Calculated properties

- Pt2PbGe2 (P63/mmc): DFT-PBEsol (remark: without LO-TO splitting) top zone-centre optical mode 197 cm^-1
- Ru5Cu2Ni (R-3m): DFT-r2SCAN (remark: doubtful: it includes the strain energy of another functional's geometry) E_form 0.4 eV atom⁻¹
- NaLi2AcP2 (P-3m1): PET-OMat-S (machine-learned potential) lowest Γ-point phonon frequency excluding acoustic modes (imaginary reported as negative) 96.74 cm^-1
- C5H5NS3 (P-1): HISS me* 1.02 m0